Calculations on BaCa2Ga2Ge2 [Immm, no. 71] with r2SCAN meta-GGA yield a mean Bader basin volume (Ba) of 27.1 Å³, a mean Bader basin volume (Ca) of 16.1 Å³, a mean Bader basin volume (Ga) of 24.5 Å³ and a mean Bader basin volume (Ge) of 38.1 Å³.

With r2SCAN meta-GGA, we obtain for CmFePO [P4/nmm, no. 129] a mean Bader basin volume (Cm) of 17.7 Å³, a mean Bader basin volume (Fe) of 11.8 Å³, a mean Bader basin volume (P) of 21.9 Å³ and a mean Bader basin volume (O) of 11.9 Å³.

Calculations on CsRbGa2I8 [R-3, no. 148] with r2SCAN+rVV10 yield a mean Bader basin volume (Cs) of 42.7 Å³, a mean Bader basin volume (Rb) of 31.4 Å³, a mean Bader basin volume (Ga) of 15.3 Å³ and a mean Bader basin volume (I) of 54.4 Å³.

With r2SCAN meta-GGA, we obtain for CrMnB [Fddd, no. 70] a mean Bader basin volume (Cr) of 9.6 Å³, a mean Bader basin volume (Mn) of 9.8 Å³ and a mean Bader basin volume (B) of 8.6 Å³.

Calculations on LuIrH3 [Cmcm, no. 63] with r2SCAN meta-GGA yield a mean Bader basin volume (Lu) of 12.7 Å³, a mean Bader basin volume (Ir) of 20.1 Å³ and a mean Bader basin volume (H) of 5.0 Å³.

Calculations on Ba6IrPtAg2 [R3] with r2SCAN meta-GGA yield a mean Bader basin volume (Ba) of 36.7 Å³, a mean Bader basin volume (Ir) of 44.1 Å³, a mean Bader basin volume (Pt) of 44.5 Å³ and a mean Bader basin volume (Ag) of 55.0 Å³.

With r2SCAN meta-GGA, we obtain for Rb2BaBi2O7 [I4/mmm, no. 139] a mean Bader basin volume (Rb) of 25.6 Å³, a mean Bader basin volume (Ba) of 21.7 Å³, a mean Bader basin volume (Bi) of 12.8 Å³ and a mean Bader basin volume (O) of 15.1 Å³.

Calculations on MgIr4Sn6 [I-42m, no. 121] with r2SCAN meta-GGA yield a mean Bader basin volume (Mg) of 7.6 Å³, a mean Bader basin volume (Ir) of 24.4 Å³ and a mean Bader basin volume (Sn) of 21.2 Å³.